Calculated properties

According to r2SCAN+rVV10//rev-vdW-DF2, the reaction Ni(CH2CHCH2)(Cp)* → Ni(CH2CHCH)(Cp)* + H* on Al/Ni-terminated NiAl(110) precovered with 22.4 Ni per nm² (slab area 0.94 × 10⁻¹⁴ cm² per cell) (remark: the same calculation in rev-vdW-DF2 missed its lab check on clean surfaces' barriers; the surface itself rearranges; may include the slab's own magnetism; the layer rearranges into a higher form than its reference, and a lower one may exist; only an estimate, as no saddle converged) has a TS energy vs. gas-phase reactant of -2.88 eV.

At the r²SCAN level, diffusion of the Si vacancy along the coincidence interface of tetragonal WSi2(110) with Ti-terminated TiN(111) (4:9 supercell match, relative rotation 0.2°, with the strain (1.2% and 0.4%) applied to TiN) (remark: this method missed its lab check; an idealized interface) shows a segregation energy of the defect from the WSi2 lattice interior (negative = trapped at the boundary) of -0.67 eV.

At the r2SCAN+rVV10 level, wurtzite-type Al0.67Sc0.33N containing 8.33 at.% substitutional arsenic on an anion basis (fully relaxed, single Al32Sc16N44As4 SQS) shows an effective coordination number around Al of 3.7, a mean bond length around Al of 1.913 Å, an effective coordination number around Sc of 3.8, a mean bond length around Sc of 2.117 Å, an effective coordination number around N of 3.8 and a mean bond length around N of 1.950 Å.

At the r2SCAN + one-dimensional multiphonon theory with HSE06 coupling level, the Au_Si–Sn_Si complex in diamond cubic silicon (M_tot = 2 μ_B at q = +1, M_tot = 1 μ_B at q = 0) (remark: the spin is unsure; a lower electronic state was found; from an extrapolated curve; such values missed their lab check badly, and real capture can be far faster) shows a hole capture cross-section σ_p at 300 K via direct multiphonon emission, defect charge q = 0 before capture of 2.4e-14 cm².

According to LAK on r2SCAN geometries, an In atom (neighbours O at 2.03, 2.10, 2.11 and 2.17 Å; nearest metal Ga at 2.65 Å; 2.31 Å from the defect) at an O vacancy holding one H (charge 0; as H on metal; the missing O was bonded to 1 In and 2 Zn; nearest metals Zn at 1.7 Å, Zn at 2.0 Å, In at 2.3 Å, Zn at 3.0 Å and Zn at 3.1 Å) in amorphous In-Ga-Zn oxide (In:Ga:Zn = 1:1:2) (remark: not checked against measurements; a learned potential made the glass; the isotropic part lacks core polarization; this form is never the stable one in HSE06) has a Fermi contact term for ¹¹⁵In of 1482 MHz, an A_min(¹¹⁵In) (hyperfine principal value of smallest magnitude) of 1400 MHz, a ¹¹⁵In hyperfine coupling tensor principal component (intermediate in magnitude) of 1406 MHz and a largest-magnitude principal value of the ¹¹⁵In hyperfine tensor of 1639 MHz.

According to GGA-PBEsol, the band of the O-H stretch of weakly hydrogen-bonded OH bonded to Si (the lower in wavenumber of 2 such; 3 modes per cell) at the reacting site before the step O-H* + Si(nPr)(OMe)3 → O-Si(OMe)3* + C3H8 on α-cristobalite SiO2(101) surface with 4.9 single silanol groups per nm² (computational cell 1.6 nm² in area) (remark: such values missed their lab check in r2SCAN+rVV10) has an intensity-weighted average harmonic wavenumber of 3491 cm⁻¹.

According to rev-vdW-DF2, the reaction HfNCl3* → HfCl3* + N* on Hf/N-terminated HfN(100) (remark: this method missed its lab check; the saddle has no imaginary mode on a rigid slab; the barrier may be too low, as DFT didn't follow the whole path) has an activation energy from the adsorbed reactant of 3.59 eV.

According to r2SCAN+rVV10, the reaction Sc(HCOO)2* + F* → Sc vacancy + ScF(HCOO)2(g) at a top Sc atom (originally bonded to 6 F) on ScF3(100) (6-fold coordinated site) (periodic surface cell, 1.62 nm² in area) (remark: not checked against measurements; includes a rearrangement of the surface; the vacancy's form may be peculiar to r2SCAN+rVV10) has a desorption energy of the etching product of 5.02 eV.

At the PBEsol ΔSCF on r2SCAN+rVV10 geometries level, a surface Ta atom (bonded to 5 N, and to O of the adsorbate; 0.5 Å below the adsorbate-free surface's top heavy atom) beside reacted SOCl2 (split into OS (on Ta) and 2 × Cl (on Ta)) on bare cubic TaN(100), distorted (coverage 0.65 per nm²) (remark: its lab check passed, but had no case like this; the thin slab distorts; the surface is metastable, as it has a lower form; the slab is probably too thin, so it may be 0.4 eV off; other products may be lower) shows a ΔBE(Ta 4f7/2) vs. the substrate peak of -0.01 eV.

At the r²SCAN level, La on Al's site next to interstitial O in alpha-Al2O3 [R-3c] (charge -2) shows a Bader charge of one O atom 4.0 Å from the defect center of -1.66 e, a Bader charge of one O atom 4.3 Å from the defect center of -1.58 e, a Bader charge of one Al atom 4.5 Å from the defect center of 2.50 e, a Bader charge of one O atom 5.0 Å from the defect center of -1.58 e and a Bader charge of one O atom 5.5 Å from the defect center of -1.67 e.

At the PBEsol ΔSCF on r2SCAN geometries level, Mg on Zr's site next to Y on Zr's site in monoclinic ZrO2 [P21/c] (charge -1, atom: O with 1 O at 1.49 Å, 1 Mg at 2.07 Å, 1 Zr at 2.23 Å and 1 Y at 2.86 Å, 2.1 Å from the defect) (remark: such values missed their lab check; less sure, as charge may have moved towards the hole) shows an O 1s XPS chemical shift vs. the equivalent site in the defect-free crystal of 1.94 eV and an O 1s BE shift referenced to the mean over O sites in the pristine host of 1.72 eV.

According to PBEsol on r2SCAN geometries, Ca dissolved in rhodium [Fm-3m, #225] (remark: the same calculation in r2SCAN missed its lab check on differences between solutes) has an activation energy for vacancy-mediated diffusion at equilibrium, referenced to the most stable site of 3.63 eV.